{"compound": "BiN2F5", "space_group": "Immm", "method": "r²SCAN+D3(BJ)", "remark": "doubtful", "cell volume per atom [Å^3/atom]": 17.6}